Relaxed structures from a DFT study of interstitial O near the interface of amorphous Al2O3 on amorphous InGa3Zn2O8

They can include metastable forms and reference structures, such as a clean host or a free molecule. Learned potentials proposed many of the starting structures, and made any amorphous part.

A periodic cell (Al52Ga30In10O159Zn20), relaxed in r2SCAN:
271
Lattice="11 0 0 0 11 0 0 0 25.3497" pbc="T T T"
Ga 8.37 3.905 0.243
O 7.876 9.382 0.246
O 0.3 9.917 0.295
In 2.52 3.909 0.445
Zn 7.582 0.337 0.715
Zn 3.641 0.684 0.708
O 5.622 7.198 0.762
Ga 9.6 9.098 0.935
Ga 5.548 5.233 0.966
Ga 3.446 7.345 1.01
O 5.809 3.196 1.22
O 3.692 5.473 1.173
O 8.963 5.459 1.174
O 1.525 7.735 1.21
In 10.994 6.197 1.265
O 8.981 2.82 1.628
O 3.014 2.301 1.683
Zn 10.921 2.876 1.713
O 3.314 10.102 1.732
O 0.382 1 1.784
Zn 1.464 9.713 1.907
O 8.998 10.564 2.139
O 6.277 0.345 2.173
O 0.803 4.462 2.323
O 9.87 7.8 2.33
Ga 6.044 2.086 2.622
O 6.021 5.498 2.803
Zn 8.315 6.403 2.78
O 3.934 7.822 2.785
O 7.267 7.993 3.115
Ga 10.302 0.378 3.167
Zn 8.679 3.678 3.286
Ga 5.628 7.277 3.31
Ga 2.828 2.008 3.456
Ga 3.866 9.854 3.453
In 7.294 10.009 3.458
O 0.392 9.832 3.598
O 7.283 2.435 3.948
O 4.654 2.529 3.865
Zn 4.781 4.561 3.895
O 0.969 6.715 3.855
Ga 10.732 8.07 3.95
O 2.88 0.342 4.127
Ga 1.278 4.812 4.072
O 10.017 1.851 4.289
O 8.722 5.236 4.318
Zn 2.81 7.133 4.331
O 5.432 9.777 4.402
O 1.758 2.942 4.575
O 3.118 5.203 4.671
O 8.662 10.673 4.92
O 2.96 8.914 5.041
O 5.157 7.219 5.142
Zn 1.618 10.353 5.121
Ga 8.32 1.514 5.215
Ga 5.494 2.436 5.562
O 5.906 4.244 5.614
O 10.044 7.98 5.614
O 0.528 4.699 5.811
Zn 10.704 2.917 5.852
Ga 4.636 8.849 5.97
O 6.665 1.142 6.126
In 7.808 4.988 6.224
Zn 4.801 5.846 6.376
O 8.764 2.861 6.499
In 2.447 3.849 6.512
Zn 10.752 6.319 6.591
O 4.043 2.41 6.723
In 9.106 9.54 6.66
O 0.562 10.299 6.672
O 4.542 10.442 6.996
O 7.076 9.139 7.196
O 0.956 2.465 7.427
O 1.378 7.034 7.422
Ga 6.322 10.798 7.386
O 9.206 5.721 7.495
O 6.312 6.003 7.611
Zn 1.5 0.594 7.733
O 3.653 5.067 7.722
Ga 0.876 8.726 7.71
O 4.218 8.038 7.768
O 8.819 0.235 8.048
Ga 4.432 1.892 8.436
O 10.122 8.764 8.364
In 8.023 2.218 8.463
O 6.116 1.15 8.7
Zn 2.902 6.689 8.673
Ga 3.852 9.767 8.665
In 6.171 7.795 8.765
O 3.128 0.715 8.876
Ga 5.434 4.809 8.898
O 2.018 9.493 8.887
O 7.115 3.991 9.042
Ga 0.361 2.761 9.187
Zn 8.771 5.131 9.268
O 9.64 3.222 9.528
O 4.491 3.275 9.64
O 5.483 9.676 9.63
O 0.23 0.886 9.665
Ga 9.566 10.968 9.742
O 1.599 3.969 9.812
Ga 9.514 7.843 9.81
O 4.853 6.275 9.91
O 7.802 7.208 9.911
Zn 1.863 0.033 10.324
O 10.152 6.226 10.327
Zn 6.305 0.226 10.544
O 8.205 1.016 10.551
O 2.246 6.889 10.657
Ga 3.07 3.34 10.79
O 9.784 9.457 10.833
In 0.789 5.404 11.238
O 2.952 9.816 11.29
O 2.426 1.747 11.474
In 9.161 2.621 11.655
Zn 7.725 6.299 11.719
Ga 4.284 6.385 11.681
Ga 2.149 8.318 11.883
O 5.312 1.014 12.013
O 3.48 4.66 12.025
O 10.985 3.575 12.083
O 8.146 4.452 12.108
O 5.953 6.912 12.343
Zn 3.664 0.19 12.442
Ga 9.785 9.082 12.641
O 10.299 1.086 12.779
Ga 1.065 1.589 12.768
O 8.348 7.919 12.812
O 0.549 8.324 12.898
O 3.439 7.52 12.973
O 0.753 5.672 13.331
Ga 6.147 1.806 13.407
O 2.008 0.102 13.493
Ga 6.598 8.245 13.478
O 7.999 2.08 13.6
O 5.926 3.612 13.635
Al 7.77 4.041 13.79
Zn 4.054 4.101 13.753
O 6.46 10.034 13.788
Al 0.141 4.11 13.868
O 1.361 2.809 14.049
O 9.554 10.042 14.199
Al 0.65 7.139 14.312
Ga 9.425 0.969 14.534
O 9.491 4.009 14.575
O 7.365 5.53 14.733
Al 3.713 7.5 14.764
O 9.998 7.072 14.918
O 4.138 5.687 14.996
O 5.498 1.336 15.135
O 5.665 7.579 15.053
Al 2.176 10.6 15.128
O 3.357 9.286 15.166
O 2.072 6.841 15.298
Al 6.46 10.819 15.339
Al 9.546 8.798 15.429
O 3.284 3.439 15.535
Al 5.801 5.725 15.615
Al 8.606 6.356 15.697
Al 1.508 2.546 15.832
O 0.265 8.731 15.81
O 8.093 0.308 15.902
O 10.549 1.904 15.851
O 0.81 4.316 15.869
Al 2.506 5.159 15.853
O 8.077 8.108 16.02
O 2.407 1.025 16.089
Al 4.771 2.665 16.185
O 0.798 10.043 16.165
Al 9.821 3.547 16.375
O 5.814 4.081 16.485
O 5.721 9.801 16.533
Al 6.401 8.133 16.769
Al 4.063 9.374 16.809
O 8.985 5.141 16.921
O 8.129 2.826 16.956
O 4.25 7.676 17.144
O 6.69 6.311 17.159
Al 7.33 4.363 17.392
Al 8.071 1.161 17.477
O 2.675 5.322 17.604
O 4.395 1.961 17.719
O 2.97 10.246 17.749
O 1.623 2.624 17.796
Al 2.768 1.073 17.997
Al 1.209 9.666 17.969
O 10.374 3.489 18.2
Al 3.006 6.974 18.187
O 1.569 7.964 18.238
O 6.63 0.598 18.33
Al 1.306 4.379 18.373
O 9.458 0.833 18.533
O 6.895 8.517 18.451
O 10.455 9.18 18.457
Al 0.003 1.857 18.602
O 0.217 5.755 18.586
O 1.033 0.321 18.668
Al 7.348 6.836 18.923
Al 9.56 5.076 18.958
Al 10.873 7.472 18.989
O 7.597 4.784 19.096
O 9.093 6.876 19.051
Al 5.249 1.562 19.253
Al 6.479 10.06 19.381
Al 9.565 10.298 19.469
O 3.509 0.973 19.748
O 4.83 9.373 19.708
O 3.585 6.804 19.824
O 1.993 4.291 20.102
O 6.08 6.463 20.114
O 6.068 2.934 20.151
O 0.548 1.977 20.318
O 8.042 10.024 20.254
Al 6.252 4.721 20.545
Al 1.065 0.23 20.564
O 5.863 0.485 20.646
O 2.15 9.773 20.607
O 9.886 4.731 20.692
O 0.295 7.492 20.718
Al 5.021 7.845 20.679
Al 3.849 10.471 20.716
Al 3.051 5.524 20.877
O 10.486 10.488 20.916
Al 1.424 3.084 21.293
O 4.483 4.627 21.421
Al 6.682 1.845 21.501
Al 0.15 5.842 21.578
Al 1.813 8.174 21.573
O 6.338 8.573 21.704
O 3.679 8.251 21.906
Al 7.703 9.57 21.936
O 8.359 2.366 21.992
O 1.914 6.275 21.986
O 7.286 4.9 22.055
Al 8.973 4.239 22.164
O 2.796 2.492 22.297
O 1.141 0.447 22.351
O 0.518 4.03 22.431
O 4.027 10.954 22.51
Al 4.245 3.425 22.696
Al 10.725 10.224 22.678
O 9.868 6.046 22.799
O 9.198 9.073 22.77
O 7.221 0.111 22.89
O 5.732 2.483 22.867
Al 2.617 0.868 23.099
O 0.915 8.86 23.071
Al 8.548 1.386 23.485
Al 6.661 5.791 23.463
O 5.085 6.414 23.457
Al 4.304 7.943 23.502
Al 5.489 10.818 23.549
Al 9.331 7.486 23.582
O 10.045 0.51 23.935
O 9.336 3.774 23.963
Al 0.097 3.999 24.104
O 7.664 7.122 24.083
O 5.461 9.168 24.197
O 4.127 3.515 24.455
O 2.189 0.588 24.749
O 2.972 8.03 24.655
Al 5.78 2.618 24.786
O 6.704 4.595 24.841
Al 1.147 8.401 24.806
O 5.193 0.89 24.915
O 7.601 1.942 24.888
O 0.986 5.2 25.018
O 10.357 7.716 25.014
O 0.582 2.628 25.112
Al 6.658 8.209 25.101
Al 0.476 0.78 25.267

A periodic cell (Al52Ga30In10O159Zn20), relaxed in r2SCAN:
271
Lattice="11 0 0 0 11 0 0 0 25.3497" pbc="T T T"
O 7.845 9.335 0.247
Ga 8.329 3.878 0.274
O 0.275 9.861 0.296
In 2.487 3.861 0.458
Zn 7.558 0.304 0.723
Zn 3.63 0.645 0.717
O 5.579 7.172 0.759
Ga 5.516 5.208 0.972
Ga 3.417 7.305 1.028
Ga 9.565 9.056 0.951
O 5.758 3.163 1.224
O 3.66 5.432 1.174
O 8.922 5.425 1.219
In 10.958 6.136 1.234
O 1.495 7.676 1.208
O 2.986 2.257 1.694
O 8.939 2.784 1.652
O 3.285 10.057 1.735
O 0.35 0.936 1.815
Zn 10.884 2.817 1.754
Zn 1.431 9.678 1.918
O 8.967 10.522 2.145
O 6.259 0.328 2.188
O 0.778 4.427 2.321
O 9.855 7.759 2.338
Ga 6.023 2.069 2.631
O 5.99 5.482 2.811
Zn 8.291 6.398 2.804
O 3.899 7.784 2.806
O 7.234 7.978 3.125
Ga 10.259 0.327 3.203
Zn 8.652 3.683 3.292
Ga 5.598 7.259 3.336
Ga 2.809 1.984 3.472
Ga 3.83 9.825 3.463
In 7.266 9.993 3.484
O 0.367 9.786 3.61
O 4.633 2.514 3.879
Zn 4.757 4.544 3.908
O 0.946 6.686 3.889
O 7.255 2.439 3.962
Ga 10.7 8.032 3.969
O 2.846 0.313 4.131
Ga 1.256 4.787 4.078
O 10.005 1.842 4.288
O 8.712 5.231 4.336
Zn 2.783 7.112 4.373
O 5.399 9.755 4.407
O 1.736 2.923 4.584
O 3.097 5.179 4.687
O 8.672 10.671 4.911
O 2.933 8.899 5.062
Zn 1.581 10.33 5.133
Ga 8.31 1.514 5.216
O 5.128 7.214 5.169
Ga 5.5 2.435 5.566
O 5.904 4.249 5.628
O 10.013 7.976 5.639
O 0.517 4.679 5.831
Zn 10.714 2.882 5.86
Ga 4.608 8.851 5.991
O 6.658 1.122 6.116
In 7.809 4.981 6.241
Zn 4.803 5.834 6.4
O 8.761 2.854 6.505
In 2.442 3.852 6.53
Zn 10.746 6.312 6.591
O 4.051 2.434 6.732
In 9.127 9.57 6.692
O 0.504 10.294 6.67
O 4.533 10.451 6.999
O 7.088 9.161 7.189
O 0.967 2.433 7.437
O 1.359 7.052 7.42
Ga 6.309 10.805 7.408
O 9.201 5.728 7.507
O 6.314 6.023 7.637
O 3.64 5.09 7.745
Ga 0.848 8.732 7.735
Zn 1.509 0.554 7.757
O 4.206 8.06 7.808
O 8.846 0.245 8.093
Ga 4.45 1.934 8.448
In 8.047 2.225 8.481
O 10.121 8.817 8.452
O 6.133 1.189 8.695
Zn 2.884 6.707 8.683
Ga 3.855 9.804 8.689
In 6.185 7.835 8.761
O 2.001 9.595 8.829
O 3.159 0.755 8.897
Ga 5.458 4.844 8.933
O 7.136 4.011 9.058
Ga 0.38 2.752 9.194
Zn 8.783 5.136 9.273
O 9.663 3.238 9.529
O 5.516 9.732 9.599
O 0.242 0.901 9.724
O 4.517 3.316 9.653
O 1.61 3.992 9.792
Ga 9.586 10.963 9.799
Ga 9.509 7.923 9.917
O 4.875 6.316 9.951
O 7.782 7.352 9.972
Zn 1.901 0.077 10.349
O 10.047 6.246 10.4
Zn 6.321 0.256 10.549
O 8.212 1.04 10.567
O 2.076 6.97 10.561
Ga 3.084 3.393 10.788
O 9.804 9.501 10.973
In 0.753 5.427 11.177
O 3.026 9.821 11.233
O 2.457 1.794 11.464
In 9.174 2.631 11.662
Zn 7.875 6.342 11.721
Ga 4.477 6.398 11.748
Ga 2.201 8.325 11.834
O 5.328 1.049 12.017
O 3.529 4.723 12.007
O 0.012 3.573 12.057
O 8.189 4.477 12.095
Zn 3.68 0.205 12.445
O 6.111 6.936 12.403
Ga 1.064 1.608 12.725
O 10.297 1.083 12.79
Ga 9.873 9.158 12.833
O 3.513 7.525 12.914
O 8.54 7.863 12.95
O 0.653 8.393 12.955
O 0.68 5.717 13.271
O 1.974 0.089 13.399
Ga 6.2 1.88 13.363
Ga 6.787 8.277 13.53
O 8.04 2.146 13.605
O 5.98 3.691 13.628
Zn 4.1 4.155 13.722
Al 0.184 4.131 13.838
Al 7.822 4.12 13.785
O 6.619 10.076 13.751
O 1.405 2.836 13.989
Al 0.734 7.144 14.255
O 9.699 10.062 14.428
Ga 9.465 0.979 14.56
O 9.537 4.088 14.55
O 7.493 5.641 14.735
Al 3.784 7.565 14.739
O 4.215 5.753 14.956
O 3.44 9.367 15.042
Al 2.066 10.53 15.036
O 5.553 1.386 15.077
O 5.761 7.655 15.051
O 2.139 6.901 15.239
O 10.35 7.319 15.302
Al 6.53 10.878 15.29
O 3.34 3.49 15.475
Al 5.886 5.826 15.573
Al 8.789 6.524 15.643
O 10.581 1.983 15.836
Al 1.557 2.591 15.759
O 0.865 4.382 15.771
Al 2.567 5.21 15.805
O 8.111 0.416 15.916
O 2.403 1.022 15.94
Al 9.939 9.022 15.941
O 0.762 9.629 15.877
O 8.236 8.223 15.994
Al 4.857 2.743 16.092
Al 9.844 3.623 16.323
O 5.878 4.162 16.411
O 5.79 9.855 16.492
Al 6.59 8.231 16.708
Al 4.123 9.424 16.695
O 9.041 5.239 16.885
O 8.17 2.914 16.955
O 4.152 7.72 17.021
O 6.71 6.388 17.148
Al 7.37 4.473 17.328
Al 8.067 1.246 17.486
O 4.458 2.011 17.605
O 2.674 5.36 17.56
Al 1.261 9.583 17.577
O 2.959 10.257 17.616
O 1.69 2.706 17.687
Al 2.842 1.13 17.808
O 0.915 0.497 17.901
O 10.158 9.091 17.888
Al 2.978 7.019 18.119
O 1.49 7.963 18.121
O 10.419 3.568 18.151
O 6.639 0.643 18.332
Al 1.322 4.414 18.331
O 6.889 8.551 18.434
O 9.46 0.892 18.531
Al 10.978 1.939 18.483
O 0.228 5.798 18.588
Al 10.819 7.514 18.816
Al 9.547 5.126 18.896
Al 7.317 6.864 18.906
O 9.075 6.917 19.046
O 0.688 10.561 19.008
O 7.608 4.827 19.052
Al 5.259 1.607 19.179
Al 6.478 10.073 19.366
Al 9.649 10.288 19.357
O 3.516 0.991 19.58
O 4.801 9.394 19.684
O 3.525 6.815 19.76
O 0.675 1.816 20.143
O 6.076 2.951 20.128
O 1.942 4.237 20.07
O 6.049 6.465 20.095
O 8.082 10.053 20.177
Al 6.273 4.732 20.54
O 5.795 0.506 20.621
O 9.898 4.789 20.614
O 0.254 7.715 20.555
Al 4.983 7.855 20.649
Al 1.009 0.131 20.721
Al 3.921 10.599 20.677
Al 2.986 5.514 20.81
O 2.255 9.845 20.794
O 10.411 10.396 20.975
Al 1.324 3.022 21.24
Al 10.993 6.087 21.345
O 4.42 4.631 21.399
Al 6.665 1.858 21.495
Al 1.82 8.21 21.562
O 6.331 8.613 21.616
O 1.738 6.255 21.829
O 3.662 8.088 21.919
Al 7.716 9.576 21.864
O 8.363 2.334 22.002
O 7.342 4.864 22.027
Al 9.11 4.188 22.157
O 2.722 2.482 22.267
O 1.028 0.466 22.449
O 0.185 3.649 22.396
O 4.013 10.988 22.51
Al 4.19 3.414 22.67
O 9.877 6.092 22.7
Al 10.638 10.167 22.748
O 7.185 0.094 22.848
O 5.699 2.497 22.847
O 9.134 9.032 22.797
Al 2.569 0.858 23.117
O 0.874 8.814 23.073
Al 8.496 1.331 23.486
Al 6.684 5.704 23.456
O 5.11 6.343 23.471
Al 4.293 7.85 23.517
Al 5.467 10.775 23.544
Al 9.297 7.446 23.593
O 9.964 0.444 23.992
O 9.28 3.865 24.023
Al 0.05 3.883 24.103
O 7.652 7.051 24.101
O 5.445 9.11 24.16
O 4.067 3.456 24.437
O 2.947 7.965 24.652
O 2.168 0.553 24.771
Al 5.744 2.595 24.778
Al 1.123 8.346 24.81
O 5.182 0.851 24.912
O 7.568 1.91 24.885
O 6.661 4.54 24.855
O 0.962 5.115 24.962
O 10.331 7.661 25.017
Al 6.635 8.158 25.09
O 0.521 2.556 25.158
Al 0.445 0.725 25.297

A periodic cell (Al52Ga30In10O159Zn20), relaxed in HSE06:
271
Lattice="11 0 0 0 11 0 0 0 25.3497" pbc="T T T"
Ga 8.379 3.944 0.231
O 7.88 9.376 0.233
O 0.293 9.924 0.295
In 2.543 3.907 0.406
Zn 7.547 0.316 0.694
Zn 3.611 0.684 0.668
O 5.625 7.205 0.713
Ga 5.553 5.25 0.944
Ga 9.599 9.098 0.931
Ga 3.456 7.347 0.978
O 3.698 5.478 1.12
O 8.968 5.496 1.146
O 5.811 3.193 1.201
In 10.996 6.205 1.233
O 1.53 7.734 1.181
O 8.99 2.862 1.606
O 2.993 2.31 1.664
Zn 10.935 2.897 1.665
O 3.3 10.129 1.743
O 0.364 1.014 1.753
Zn 1.457 9.703 1.899
O 8.994 10.553 2.148
O 6.286 0.345 2.183
O 0.762 4.492 2.332
O 9.887 7.805 2.324
Ga 6.051 2.089 2.608
O 3.947 7.826 2.748
O 5.998 5.512 2.779
Zn 8.323 6.41 2.771
Ga 10.304 0.393 3.137
O 7.263 7.997 3.101
Zn 8.677 3.656 3.29
Ga 5.627 7.287 3.309
Ga 2.831 2.013 3.441
Ga 3.868 9.878 3.453
In 7.297 10.004 3.46
O 0.386 9.846 3.595
O 4.659 2.528 3.848
O 7.284 2.417 3.941
Zn 4.784 4.563 3.891
O 0.964 6.734 3.879
Ga 10.726 8.084 3.955
O 2.881 0.356 4.134
Ga 1.273 4.824 4.067
O 10.003 1.825 4.301
O 8.687 5.226 4.307
Zn 2.818 7.134 4.279
O 5.434 9.753 4.389
O 1.768 2.956 4.556
O 3.115 5.207 4.656
O 2.969 8.911 5.006
O 8.617 10.652 4.96
O 5.149 7.204 5.134
Zn 1.619 10.335 5.117
Ga 8.301 1.493 5.221
Ga 5.471 2.427 5.557
O 5.897 4.231 5.606
O 10.034 7.999 5.617
O 0.525 4.691 5.803
Zn 10.675 2.922 5.871
Ga 4.623 8.83 5.955
O 6.637 1.138 6.127
In 7.792 4.965 6.201
Zn 4.798 5.838 6.389
O 8.738 2.834 6.509
In 2.436 3.839 6.493
Zn 10.748 6.323 6.586
O 4.03 2.408 6.723
In 9.095 9.532 6.694
O 0.608 10.267 6.702
O 4.529 10.411 6.99
O 7.074 9.136 7.23
O 0.946 2.476 7.44
Ga 6.3 10.787 7.379
O 9.189 5.688 7.456
O 1.345 7.026 7.48
O 6.305 5.966 7.628
O 3.634 5.043 7.715
Zn 1.46 0.6 7.764
O 4.223 8.011 7.753
Ga 0.873 8.722 7.773
O 8.833 0.216 8.087
Ga 4.403 1.88 8.435
O 10.111 8.756 8.399
In 8.009 2.185 8.481
O 6.086 1.132 8.694
Zn 2.898 6.665 8.679
Ga 3.849 9.738 8.657
In 6.164 7.772 8.764
O 3.111 0.69 8.87
Ga 5.419 4.782 8.919
O 2.041 9.432 8.957
O 7.098 3.955 9.077
Ga 0.357 2.728 9.208
Zn 8.756 5.123 9.228
O 9.636 3.203 9.528
O 5.464 9.65 9.631
O 0.235 0.846 9.651
O 4.448 3.251 9.65
Ga 9.496 7.831 9.841
Ga 9.554 10.949 9.806
O 1.592 3.917 9.872
O 4.848 6.257 9.917
O 7.793 7.168 9.91
O 10.155 6.207 10.313
Zn 1.899 0.024 10.359
O 8.165 1.017 10.536
Zn 6.24 0.23 10.558
O 2.269 6.837 10.73
Ga 3.058 3.278 10.854
O 9.73 9.412 10.899
In 0.757 5.36 11.231
O 2.962 9.8 11.358
O 2.376 1.707 11.553
In 9.145 2.624 11.623
Zn 7.688 6.26 11.724
Ga 4.259 6.379 11.685
Ga 2.187 8.295 11.934
O 5.243 1.044 12.035
O 3.526 4.62 12.049
O 10.979 3.517 12.111
O 8.204 4.453 12.173
O 5.937 6.91 12.354
Zn 3.611 0.165 12.564
O 10.217 0.987 12.614
Ga 9.793 8.954 12.714
Ga 0.981 1.478 12.847
O 8.379 7.792 12.875
O 0.57 8.243 12.925
O 3.448 7.478 13.038
O 0.689 5.594 13.324
Ga 6.108 1.888 13.368
O 1.911 0.012 13.543
O 7.962 2.048 13.505
Ga 6.64 8.238 13.471
O 6.011 3.688 13.718
O 6.482 10.036 13.742
Zn 4.155 4.227 13.784
Al 0.157 4.018 13.877
Al 7.85 4.066 13.858
O 1.292 2.7 14.135
Ga 9.195 0.766 14.282
Al 0.715 7.033 14.265
O 9.615 9.912 14.253
O 9.55 3.845 14.646
O 7.541 5.597 14.802
Al 3.734 7.541 14.859
O 5.451 1.385 15.076
O 4.22 5.746 15.065
O 5.811 7.629 15.093
O 3.363 9.339 15.128
O 10.292 7.271 15.236
Al 1.969 10.518 15.207
O 2.087 6.851 15.299
Al 6.376 10.85 15.278
O 10.616 0.94 15.49
O 3.336 3.484 15.531
Al 5.915 5.815 15.637
O 7.968 0.387 15.821
Al 8.741 6.547 15.78
Al 9.974 9.007 15.763
Al 1.671 2.601 15.898
O 0.87 4.355 15.868
Al 2.551 5.201 15.898
O 2.383 0.985 16.097
O 8.326 8.287 16.123
O 0.678 9.577 16.056
Al 4.84 2.727 16.18
O 10.849 2.026 16.369
Al 9.917 3.677 16.451
O 5.895 4.146 16.498
O 5.734 9.823 16.522
Al 6.634 8.268 16.739
Al 4.073 9.378 16.763
O 9.076 5.231 16.939
O 8.235 2.883 16.961
O 4.112 7.661 17.017
O 6.809 6.419 17.151
Al 8.065 1.194 17.416
Al 7.425 4.417 17.375
O 2.67 5.348 17.639
O 4.444 1.962 17.673
O 2.93 10.205 17.683
O 1.766 2.673 17.839
Al 1.163 9.632 17.819
Al 2.797 1.05 17.956
O 10.469 3.561 18.244
Al 2.966 7.01 18.189
O 6.655 0.631 18.323
O 1.519 7.981 18.289
O 10.356 9.154 18.292
O 9.461 0.838 18.45
Al 1.325 4.388 18.431
Al 0.048 1.849 18.456
O 6.931 8.569 18.466
O 1.013 0.276 18.579
O 0.247 5.788 18.665
Al 7.366 6.876 18.933
Al 9.592 5.114 19.009
Al 10.865 7.496 19.028
O 7.631 4.811 19.084
O 9.103 6.9 19.11
Al 5.269 1.577 19.221
Al 6.491 10.1 19.398
Al 9.566 10.318 19.387
O 3.537 0.956 19.682
O 4.835 9.391 19.667
O 3.595 6.825 19.807
O 6.08 2.951 20.137
O 2.009 4.309 20.136
O 6.086 6.474 20.094
O 0.589 1.966 20.216
O 8.069 10.092 20.238
Al 1.074 0.225 20.482
Al 6.262 4.735 20.534
O 5.865 0.504 20.629
Al 5.029 7.868 20.648
O 2.175 9.794 20.609
O 9.893 4.742 20.722
O 0.285 7.534 20.75
Al 3.861 10.481 20.686
O 10.521 10.437 20.825
Al 3.068 5.548 20.878
Al 1.417 3.058 21.262
O 4.497 4.637 21.415
Al 6.694 1.859 21.482
Al 0.169 5.854 21.581
Al 1.825 8.202 21.565
O 6.36 8.617 21.629
O 3.697 8.266 21.884
Al 7.724 9.597 21.903
O 8.363 2.378 21.988
O 7.293 4.911 22.045
O 1.924 6.306 21.974
Al 8.975 4.244 22.172
O 1.115 0.485 22.279
O 2.805 2.481 22.26
O 0.537 4.016 22.416
O 4.027 10.966 22.48
Al 10.736 10.238 22.613
Al 4.252 3.41 22.665
O 9.213 9.087 22.731
O 9.899 6.051 22.815
O 7.227 0.121 22.865
O 5.738 2.473 22.85
Al 2.596 0.858 23.047
O 0.932 8.9 23.061
Al 6.666 5.804 23.448
O 5.101 6.444 23.424
Al 8.547 1.39 23.473
Al 4.31 7.962 23.482
Al 5.492 10.839 23.511
Al 9.348 7.505 23.557
O 10.049 0.511 23.894
O 9.342 3.779 23.956
O 7.675 7.141 24.04
Al 0.105 3.993 24.081
O 5.479 9.184 24.151
O 4.135 3.506 24.423
O 2.981 8.056 24.639
O 2.171 0.573 24.696
Al 5.785 2.607 24.771
O 6.711 4.614 24.832
Al 1.149 8.43 24.791
O 5.191 0.883 24.899
O 7.599 1.93 24.875
O 0.993 5.174 25.018
O 10.365 7.737 24.994
O 0.587 2.619 25.082
Al 6.664 8.216 25.06
Al 0.466 0.777 25.235
